- the reaction CH3C(O)NC* → CH2C(O)NC* + H* on Ni(111): r²SCAN+rVV10//rev-vdW-DF2 (remark: the same calculation in rev-vdW-DF2 missed its lab check) barrier height from the adsorbed reactant to the transition state 1.29 eV
- cyclo[CH(CH$_2$CH$_3$)CH$_2$CH$_2$CH$_2$CH$_2$CH$_2$]* → cyclo[C(CH$_2$CH$_3$)CH$_2$CH$_2$CH$_2$CH$_2$CH$_2$]* + H* on Ru(10-11): RPBE//rev-vdW-DF2 (remark: the reactant is unbound in this method, so this means little) barrier height from the adsorbed reactant to the transition state 1.33 eV
- the reaction RuF2* → RuF* + F* on Al-terminated RuAl(100): RPBE//rev-vdW-DF2 (remark: the barrier may be too low, as DFT didn't follow the whole path; an earlier saddle may be higher) barrier height from the adsorbed reactant to the transition state 0.09 eV
- the reaction CH3CCHCCH2* → CH2CCHCCH2* + H* on Ni/Si-terminated NiSi(111): optB88-vdW//rev-vdW-DF2 (remark: the same calculation in rev-vdW-DF2 missed its lab check) barrier height from the adsorbed reactant to the transition state 1.07 eV
- the reaction C2H5* → C2H4* + H* on Si-terminated PtSi(011) (axes b < a < c): r²SCAN+rVV10//rev-vdW-DF2 (remark: the same calculation in rev-vdW-DF2 missed its lab check) barrier height from the adsorbed reactant to the transition state 1.63 eV
- reaction Nb(N(CH3)2)* → Nb(CH3NCH2)* + H* on Si-terminated NbSi2(10-12): RPBE//rev-vdW-DF2 (remark: the barrier may be too low, as DFT didn't follow the whole path) barrier height from the adsorbed reactant to the transition state 1.16 eV
- transfer of one fluorine atom from adsorbed Al(N(CH$_3$)$_2$)F$_2$ to the Al/Ni-terminated NiAl(110) surface leaving adsorbed Al(N(CH$_3$)$_2$)F: rev-vdW-DF2 (remark: this method missed its lab check) barrier height from the adsorbed reactant to the transition state 0.78 eV, transition-state energy referenced to the vapour-phase reactant -1.51 eV
- reaction cyclo[CH2CH2CH2CHCHCH]* → chd* + H* on Si-terminated tetragonal WSi2(112), chd: 1,3-cyclohexadiene: optB88-vdW//rev-vdW-DF2 (remark: the same calculation in rev-vdW-DF2 missed its lab check; the barrier may be too low, as DFT didn't follow the whole path) barrier height from the adsorbed reactant to the transition state 0.82 eV
- the reaction SiH3N(C(CH3)(NCH3))(CH3)* → Me-amd* + SiH3* on Si-terminated MnP-type RhSi(011) (axes b < a < c), Me-amd: N,N'-dimethylacetamidinate: optB88-vdW//rev-vdW-DF2 (remark: the same calculation in rev-vdW-DF2 missed its lab check; a lower path, on which other bonds change too, may exist; it probably has a faster way to split; only an estimate, as no saddle converged) barrier height from the adsorbed reactant to the transition state 0.61 eV, transition-state energy referenced to the vapour-phase reactant -1.12 eV
- decomposition of surface-bound MoOF$_4$ to surface-bound MoOF$_3$ and fluorine adatom on Mo(111): optB88-vdW//rev-vdW-DF2 (remark: the same calculation in rev-vdW-DF2 missed its lab check; it probably has a faster way to split) barrier height from the adsorbed reactant to the transition state 0.07 eV, transition-state energy referenced to the vapour-phase reactant -4.64 eV
- decomposition of surface-bound NH$_2$N to surface-bound NH$_2$ and nitrogen adatom on Ir(111): optB88-vdW//rev-vdW-DF2 (remark: the same calculation in rev-vdW-DF2 missed its lab check) barrier height from the adsorbed reactant to the transition state 0.57 eV
- decomposition of surface-bound AlH$_3$ to surface-bound AlH$_2$ and hydrogen adatom on Cu(111): r²SCAN+rVV10//rev-vdW-DF2 (remark: the same calculation in rev-vdW-DF2 missed its lab check) barrier height from the adsorbed reactant to the transition state 0.04 eV, transition-state energy referenced to the vapour-phase reactant -2.22 eV
- splitting of chemisorbed COOH into adsorbed CO$_2$ and a hydrogen adatom on Si-terminated Mo$_3$Si(110): r²SCAN+rVV10//rev-vdW-DF2 (remark: the same calculation in rev-vdW-DF2 missed its lab check) barrier height from the adsorbed reactant to the transition state 0.93 eV
- surface reaction SiICH3(a) → SiCH3(a) + I(a) on the Si termination of hexagonal MoSi2(10-11): optB88-vdW//rev-vdW-DF2 (remark: the same calculation in rev-vdW-DF2 missed its lab check) barrier height from the adsorbed reactant to the transition state 0.34 eV
- the reaction TiCp2* → Ti(cyclo[CCHCHCHCH])(Cp)* + H* on Al-terminated Al3Ti(110): RPBE//rev-vdW-DF2 (remark: a bond is so stretched that an adsorbate may be little more than its pieces; the barrier may be too low, as DFT didn't follow the whole path) barrier height from the adsorbed reactant to the transition state 0.92 eV
- surface dissociation step CH$_3$O* + * → CH$_3$* + O* on Al/Co-terminated CoAl(110): optB88-vdW//rev-vdW-DF2 (remark: the same calculation in rev-vdW-DF2 missed its lab check) barrier height from the adsorbed reactant to the transition state 1.44 eV
- reaction Co(iPr-amd)* → Co* + iPr-amd* on Co/Si-terminated CoSi2(110), iPr-amd: N,N'-diisopropylacetamidinate: optB88-vdW//rev-vdW-DF2 (remark: the same calculation in rev-vdW-DF2 missed its lab check) barrier height from the adsorbed reactant to the transition state 0.40 eV
- the reaction CHOH* → HCO* + H* on Al-terminated Al3Ta(110): rev-vdW-DF2 (remark: this method missed its lab check) barrier height from the adsorbed reactant to the transition state 0.91 eV
- decomposition of surface-bound CH$_2$C(CH$_2$)O to surface-bound CH$_2$C(CH)O and hydrogen adatom on Pt(111): optB88-vdW//rev-vdW-DF2 (remark: the same calculation in rev-vdW-DF2 missed its lab check) barrier height from the adsorbed reactant to the transition state 1.05 eV
- SiH$_2$Cl$_2$* dissociation to SiH$_2$Cl* + Cl* over Br-precovered (8.8 nm⁻²), Si-terminated C54-TiSi$_2$(111), surface cell area 1.36 nm²: optB88-vdW//rev-vdW-DF2 (remark: the same calculation in rev-vdW-DF2 missed its lab check on clean surfaces' barriers; the surface itself rearranges; the layer rearranges into a lower form than its reference; the layer has a lower arrangement that the search missed; counts from the reactant's rearranged layer; the top may be too high, as its layer is in a higher form than the reactant's; the search may have missed a lower arrangement of the layer; may include a further rebuilding of the surface; the layer is metastable; only an estimate, as no saddle converged) barrier height from the adsorbed reactant to the transition state 2.98 eV
- the reaction CH3CH* → CH3* + CH* on Co/Si-terminated CoSi(100): optB88-vdW//rev-vdW-DF2 (remark: the same calculation in rev-vdW-DF2 missed its lab check) barrier height from the adsorbed reactant to the transition state 1.15 eV
- cyclo[CCH(O)CHCHCHCH]* → cyclo[CCCH(O)CHCHCH]* + H* on Rh(211): rev-vdW-DF2 (remark: this method missed its lab check) barrier height from the adsorbed reactant to the transition state 0.61 eV
- elementary step CH$_3$N* → CH$_3$* + N* over Mo/N-terminated β-Mo$_2$N(001): optB88-vdW//rev-vdW-DF2 (remark: the same calculation in rev-vdW-DF2 missed its lab check) barrier height from the adsorbed reactant to the transition state 1.06 eV
- the reaction AlH(CH3)F* → AlHF* + CH3* on Al/Ir-terminated IrAl(110): optB88-vdW//rev-vdW-DF2 (remark: the same calculation in rev-vdW-DF2 missed its lab check; a bond is so stretched that an adsorbate may be little more than its pieces) barrier height from the adsorbed reactant to the transition state 1.03 eV
- splitting of chemisorbed CH$_3$CCH into adsorbed CH$_3$CC and a hydrogen adatom on Si-terminated NiSi$_2$(111): r²SCAN+rVV10//rev-vdW-DF2 (remark: the same calculation in rev-vdW-DF2 missed its lab check) barrier height from the adsorbed reactant to the transition state 1.55 eV, transition-state energy referenced to the vapour-phase reactant -0.45 eV
- the reaction chain-C6* → CCCC* + C2* on Ni-terminated δ-Ni2Si(100) (axes b < a < c), chain-C6: a chain of bare carbon atoms: rev-vdW-DF2 (remark: this method missed its lab check) barrier height from the adsorbed reactant to the transition state 1.44 eV
- the reaction SiBrCl2* → SiCl2* + Br* on Si-terminated Mo5Si3(110): r²SCAN+rVV10//rev-vdW-DF2 (remark: the same calculation in rev-vdW-DF2 missed its lab check) barrier height from the adsorbed reactant to the transition state 0.21 eV
- the reaction SiF2CH3* → CH3* + SiF2* on W(110): rev-vdW-DF2 (remark: this method missed its lab check) barrier height from the adsorbed reactant to the transition state 0.61 eV
- reaction SiI* → I* + Si* on Ru/Si-terminated CsCl-type RuSi(110): optB88-vdW//rev-vdW-DF2 (remark: the same calculation in rev-vdW-DF2 missed its lab check) barrier height from the adsorbed reactant to the transition state 0.32 eV
- splitting of chemisorbed SiBrI$_3$ into adsorbed SiBrI$_2$ and an iodine adatom on Si-terminated TaSi$_2$(10-12): r²SCAN+rVV10//rev-vdW-DF2 (remark: the same calculation in rev-vdW-DF2 missed its lab check) barrier height from the adsorbed reactant to the transition state 0.24 eV, transition-state energy referenced to the vapour-phase reactant -0.48 eV
- the reaction Hf(N(CH3)2)(NH2)* → Hf(N(CH3)2)* + NH2* on Hf/N-terminated HfN(100): RPBE//rev-vdW-DF2 (remark: the program warned about an electronic state) barrier height from the adsorbed reactant to the transition state 1.40 eV